Calculations on the surface reaction CH<sub>3</sub>CHCH<sub>2</sub>* → CH<sub>3</sub>CHCH* + H* over θ-CuAl<sub>2</sub>(101) (Al/Cu termination) with harmonic transition-state theory on rev-vdW-DF2 (remark: this method missed its lab check on barriers) yield a log10 of the forward rate constant in s⁻¹ (200 °C) of 3.7, a log10 of the forward rate constant in s⁻¹ (300 °C) of 5.3, a log10 of the forward rate constant in s⁻¹ (400 °C) of 6.5, a log10 of the backward rate constant in s⁻¹ (300 °C, per site at unit coverages) of 2.3 and a log10 of the reaction probability per collision from the gas (300 °C) of -8.6.
With r²SCAN, we obtain for an In atom (bonded to 5 O; 3.88 Å from the defect) at an O vacancy (charge +2; the missing O was bonded to 2 In and 2 Zn; nearest metals In at 2.4 Å, In at 2.7 Å, Zn at 2.7 Å, Zn at 2.7 Å and Zn at 2.7 Å) in a-In-Zn-O (cation ratio In:Zn = 1:1) (remark: such values missed their lab check, which had only other elements; a learned potential made the glass) a quadrupole coupling C_Q of ¹¹⁵In of 291 MHz and a field-gradient asymmetry η of 0.44.
With rev-vdW-DF2, we obtain for an ordered monolayer of C6H6O (R-OH → RO* + ½ H2, R = phenyl) on adsorbate-free Mo(110) surface (Γ = 3.58 molecules nm⁻², 1/cell) (remark: this kind of calculation missed its lab check; such tilts were far too large; a ring has leant over, and binds through its carbons) a tilt of the tails from the surface normal of 68 degrees.
With r2SCAN+rVV10//rev-vdW-DF2, we obtain for dissociation of adsorbed SiH<sub>2</sub>F<sub>2</sub> into SiHF<sub>2</sub>* and H* on Si-terminated Mo<sub>5</sub>Si<sub>3</sub>(110) (remark: not checked against measurements) a reaction energy (each species adsorbed separately) of -0.66 eV.
Calculations on a surface Si atom (bonded to 3 Si, and to C of the adsorbate; 1.6 Å below the adsorbate-free surface's top heavy atom) beside reacted InMe3 (split into C2H7InO (with OH from the slab, with no bond to the surface) and CH3 (on Si)) on OH-terminated Si(111) (one OH per surface Si atom) (θ = 0.87 nm⁻²) with PBEsol ΔSCF on r2SCAN+rVV10 geometries (remark: its lab check passed, but had no case like this; an idealized termination; other products may be lower) yield a core-level Si 2p3/2 binding energy (from the vacuum level of the adsorbate-free surface, calibrated to one measured line) of 103.87 eV and a core-level Si 2p3/2 binding-energy shift (relative to the substrate's own line) of 0.12 eV.
With r2SCAN-D4//ωB97X-D3(BJ), we obtain for the vapor-phase conversion of Ti(CH<sub>3</sub>)Cl<sub>3</sub> and BCl<sub>3</sub> into TiCl<sub>4</sub> and BCl<sub>2</sub>CH<sub>3</sub> by exchange of ligands (remark: not checked against measurements) a reaction enthalpy at 298 K of -103.1 kJ/mol.
Calculations on a Ga atom (bonded to 4 O; 3.58 Å from the defect) at an O vacancy (charge 0; the missing O was bonded to 2 In and 2 Ga; nearest metals Ga at 1.7 Å, In at 1.9 Å, Ga at 2.6 Å, In at 2.7 Å and Ga at 3.6 Å) in amorphous In-Ga-Zn oxide (In:Ga:Zn = 2:3:1) with r²SCAN (remark: not checked against measurements; a learned potential made the glass; with the core hole its sign may differ) yield an initial-state Ga 1s binding-energy shift (relative to its element's mean in the defect-free film) of -0.54 eV and an initial-state Ga 1s binding-energy shift (relative to the same atom without the defect) of 0.03 eV.
With ωB97X-D3(BJ), we obtain for the gas-phase product complex Sc(N(CH<sub>3</sub>)<sub>2</sub>)2(SiH<sub>3</sub>)·HN(CH<sub>3</sub>)<sub>2</sub> from the silylation Sc(N(CH<sub>3</sub>)<sub>2</sub>)3 + SiH<sub>4</sub> (singlet state) an entropy at 298 K and 1 bar relative to the separated reactants of -120.6 J/(mol K) and a total Hirshfeld charge on the first reactant's atoms of 0.20 e.
With r²SCAN, we obtain for a metal with a share of the trapped electrons at an O vacancy (charge 0) in glassy In<sub>2</sub>O<sub>3</sub> (remark: such values missed their lab check, which had only other elements; a learned potential made the glass; most sites may ionize in a larger cell; some sites aren't minima in HSE06; some sites include a lasting rearrangement of the glass) a size of the quadrupole coupling C_Q of ¹¹⁵In (mean over 37 sites where that is In) of 206 MHz, a size of the quadrupole coupling C_Q of ¹¹⁵In (lowest of 37 sites where that is In) of 69 MHz, a size of the quadrupole coupling C_Q of ¹¹⁵In (highest of 37 sites where that is In) of 446 MHz, a scatter (1σ) of the size of the quadrupole coupling C_Q of ¹¹⁵In (over 37 sites where that is In) of 77 MHz, a size of the quadrupole coupling C_Q of ¹¹⁵In (mean over the 5 sites where it's bonded to 3 O) of 252 MHz and a size of the quadrupole coupling C_Q of ¹¹⁵In (mean over the 21 sites where it's bonded to 4 O) of 214 MHz.
With HSE, we obtain for a Bi<sub>Zn</sub> center in MgZnO<sub>2</sub> (#26) (alloy with an ordered atomic arrangement) a distance from the Bi atom to its nearest neighbour, O (charge +3) of 2.01 Å, a displacement of the Bi atom from the lattice site (charge +3) of 0.26 Å, a distance from the Bi atom to its nearest neighbour, O (charge +2) of 2.10 Å, a displacement of the Bi atom from the lattice site (charge +2) of 0.09 Å, a distance from the Bi atom to its nearest neighbour, O (charge +1) of 2.19 Å and a displacement of the Bi atom from the lattice site (charge +1) of 0.05 Å.
Calculations on the O atom (of those within 4 Å) whose 1s level changes most at an O vacancy (charge 0) in amorphous InGaZnO<sub>4</sub> with a low mass density of 5.53 g cm⁻³ with r2SCAN with half a core hole (remark: such values missed their lab check; a learned potential made the glass; some sites may ionize in a larger cell; some sites include a lasting rearrangement of the glass) yield a shift of the onset of the O K-edge absorption (relative to the same atom without the defect, highest of 32 sites) of 0.69 eV, a scatter (1σ) of the shift of the onset of the O K-edge absorption (over 32 sites) of 0.40 eV, a shift of the onset of the O K-edge absorption (relative to the same atom without the defect, mean over the 5 sites where it's bonded to 2 Ga and 1 Zn) of -0.37 eV, a shift of the onset of the O K-edge absorption (relative to the same atom without the defect, mean over the 5 sites where it's bonded to 2 In and 1 Ga) of -0.31 eV, a shift of the onset of the O K-edge absorption (relative to the same atom without the defect, mean over the 4 sites where it's bonded to 1 In and 2 Ga) of -0.46 eV and a shift of the onset of the O K-edge absorption (relative to the same atom without the defect, mean over the 7 sites where it's bonded to 1 In, 1 Ga and 1 Zn) of -0.44 eV.
Calculations on diffusion of interstitial Pd in Ti<sub>2</sub>CN (#141) (alloy with an ordered atomic arrangement) with optB86b-vdW on r2SCAN geometries (remark: not checked against measurements) yield a migration barrier (along [100]) of 2.04 eV, a migration barrier (in all three dimensions) of 2.31 eV, a solution energy at the highest saddle (against bulk Pd) of 9.83 eV, an energy of the true interstitial above the lowest form, where it takes a host atom's site of 1.47 eV and a migration barrier as a true interstitial, never resting on a host atom's site of 0.57 eV.
With r2SCAN molecular dynamics, we obtain for the recoil ejection of Hf from the surface of originally bare monoclinic HfO<sub>2</sub>(-111) on which O has been replaced by 2 F at 3.1 per nm² (kick along the outward normal to the Hf atom, which has 4 Hf-O and 3 Hf-F bonds to the surface and lies 1.78 Å below the highest atom, 1.31 nm² cell at 0 K, one trajectory after a recoil of 23.71 eV, the departing fragment being the kicked atoms with any ligands that hung on them, less any that have broken away) a rise of the departing fragment (at 10.21 fs) of 0.51 Å, a rise of the departing fragment (at 21.79 fs) of 1.05 Å, a rise of the departing fragment (at 34.71 fs) of 1.58 Å, a rise of the departing fragment (at 46.87 fs) of 2.02 Å, a rise of the departing fragment (at 63.83 fs) of 2.53 Å and a rise of the departing fragment (at 85.08 fs) of 3.02 Å.
With HSE06 (partly with r2SCAN force constants) + T-matrix, we obtain for an O<sub>i</sub> center in cubic BP (charge state q = 0) (remark: not checked against measurements; from a small supercell, whose images affect the defect strongly) a lowest resonant phonon-scattering frequency (sharp or broad, from the scattering phase shifts) of 3.8 THz.
With HSE06 on r2SCAN geometries, we obtain for the 78 O atoms in a-In-Zn-O (cation ratio In:Zn = 1:5) (quenched structure 3, no defects) (remark: such values missed their lab check; a learned potential made the glass) a mean size of the quadrupole coupling C_Q of ¹⁷O (over all) of 2.48 MHz, a mean size of the quadrupole coupling C_Q of ¹⁷O (over the 4 bonded to 3 metals) of 4.61 MHz, a mean size of the quadrupole coupling C_Q of ¹⁷O (over the 71 bonded to 4 metals) of 2.35 MHz and a mean size of the quadrupole coupling C_Q of ¹⁷O (over the 3 bonded to 5 metals) of 2.63 MHz.
With HSE, we obtain for a Pt<sub>Ga</sub> center in CuAu-type InGaAs<sub>2</sub> (ordered phase of the alloy, minimum-energy defect configuration at each q) (remark: not checked against measurements) a lowest principal value of the elastic dipole (positive if it expands the crystal) (charge 0) of -6.4 eV, a middle principal value of the elastic dipole (positive if it expands the crystal) (charge 0) of -2.2 eV and a highest principal value of the elastic dipole (positive if it expands the crystal) (charge 0) of 4.3 eV.
Calculations on an O dangling bond (backed by one Si) with added H near the interface of amorphous SiO2 on monolayer MoS2 (d<sub>int</sub> = 0.8 Å (in a-SiO<sub>2</sub>, from interface #2)) with r2SCAN+rVV10 (remark: one site in one model; a lower structure may be missing; the same calculation in HSE06 missed its lab check) yield a binding energy (positive if bound) relative to a free H atom (Fermi level at mid-gap of monolayer MoS2) of 4.68 eV and a binding energy (positive if bound) relative to a free H atom (Fermi level at the CBM of monolayer MoS2) of 3.82 eV.
With rev-vdW-DF2, we obtain for the band of the Mo-Cl stretch of Cl bonded to Mo (one mode per cell) at the reacting site after the step MoO2Cl2 → MoO2Cl* + Cl* on bare rhodium (111) substrate (cell area 1.0 nm²) (remark: the product may have lower forms) a mean length of the stretching bonds of 2.267 Å.
With DD-RSH-CAM, we obtain for a C<sub>i</sub> center in Bi<sub>3</sub>SbTe<sub>6</sub> (#166) (alloy with an ordered atomic arrangement) (remark: a lower state may be missing; a further charge may be stable; this method missed its lab check) a lowest stable charge of -2 e.
With HSE, we obtain for Si<sub>Ga</sub>–V<sub>P</sub> in cubic GaP (charge +1, spin 1/2, about Cs symmetry, nucleus: Ga with 4 P at 2.36 to 2.37 Å, 7.66 Å from the atom with the most spin, mean of 2 alike) (remark: this charge is never the stable one; the isotropic part lacks core polarization) an isotropic ⁶⁹Ga hyperfine coupling a of 35.5 MHz and an axial ⁶⁹Ga hyperfine coupling b (A∥ = a + 2b) of 2.70 MHz.
With optB88-vdW//rev-vdW-DF2, we obtain for the reaction Ru(PhEt)(chd)* + O* → Ru(PhEt)* + cyclo[CH(O)CH2CH2CHCHCH]* on Ru(10-15) (PhEt: ethylbenzene, chd: 1,3-cyclohexadiene) (remark: the same calculation in rev-vdW-DF2 missed its lab check; a bond is so stretched that an adsorbate may be little more than its pieces; an adsorbate's ring lies on the surface, and has nearly left its metal; the saddle is only one stage's, and another may be higher; the barrier may be too low, as DFT didn't follow the whole path; the barrier may be far too high, as the path may not begin at the reactant's lowest pose; the path may not begin at the reactant's pose; DFT didn't follow the whole path; the saddle is mainly another motion than the bond's breaking) an activation barrier from the separately adsorbed reactants of 2.81 eV.
With r2SCAN ΔSCF on HSE06 geometries, we obtain for an O atom (bonded to 1 H at 1.00 Å, 1 Ga at 1.81 Å and 1 In at 2.16 Å; bonded to the added H; 3.6 Å into the amorphous InGa3Zn2O8 from the interface) at N on O's site with added H (charge 0; 4.9 Å into the amorphous InGa3Zn2O8 from the interface) in a stack of HfO<sub>2</sub> on InGa<sub>3</sub>Zn<sub>2</sub>O<sub>8</sub> (both amorphous) (remark: atoms' shifts narrowly missed their lab check; one small model of the interface; includes a wider rearrangement of the stack) a core-level O 1s binding-energy shift (relative to the same atom without the defect) of 0.95 eV.
With rev-vdW-DF2//r2SCAN+rVV10, we obtain for the reaction N-TiCl3* + NH → N-TiCl2(NH)* + Cl (ligand's substitution by a radical; following N-H* + TiCl4 → N-TiCl3* + HCl; the grafted Ti is bonded to one N and two NH of the surface) on TiN(111), with a full layer of NH in the places of the next N (0.93 nm² surface cell) (remark: not checked against measurements) a reaction energy (from the separated reactants to the separated products) of -0.39 eV.
Calculations on the dissociation of adsorbed Al(CH<sub>3</sub>)<sub>3</sub> into adsorbed Al(CH<sub>3</sub>)<sub>2</sub> and CH<sub>3</sub> on the Al/Rh-terminated RhAl(110) surface bearing 3.0 CH<sub>2</sub>CHCH<sub>2</sub> per nm² (surface cell area 1.01 nm²) with harmonic transition-state theory on RPBE//rev-vdW-DF2 (remark: the barrier may be too high, as the path starts above the reactants' lowest state; the saddle has no imaginary mode on a rigid slab; the layer rearranges into a higher form than its reference, and a lower one may exist; the reactant is unbound in this method, so this means little) yield a log10 of the forward rate constant in s⁻¹ (200 °C) of 5.0, a log10 of the forward rate constant in s⁻¹ (300 °C) of 6.5 and a log10 of the forward rate constant in s⁻¹ (400 °C) of 7.5.